Computed values

## monoclinic Al9In3S14 (Pm)
DFT (PBEsol) results
remark: doubtful: the cell and its end members may not have kept one structure
mixing enthalpy with respect to P21/m In6S7 and P21/m Al6S7: -12.21 meV/atom